crystal, symmetry, case, theory, electron affinity [eV]
tetragonal ordered Sn₀.₅Ge₀.₅O₂(100) slab, "P4̄2₁m, tetragonal", t_film = 6.9 Å, PBE+D3(BJ), 6.06
tetragonal Al₂GaP₃(100) slab, "I4̄m2, tetragonal", t_film = 7.8 Å, GGA-PBE, 4.26
TaNSe, P21/c, "(001) surface, 11.2 Å film", GGA-PBEsol, 5.44
YAlO3, R-3c, "(11-20) surface, 10.6 Å film", GGA-PBE, 2.46